Simulation summary

Compound	Symmetry	Case	Theory	Result
monoclinic K2Sb4O11	No. 12	-	HSE06	calculated lowest direct bandgap 4.01 eV; density 4.65 g cm⁻³; energy above the lowest-energy combination of other phases -12 meV/atom
tetragonal mercury beryllium sulfide (Hg4BeS5)	No. 82	(132) face	r²SCAN+rVV10	surface energy 0.44 J/m2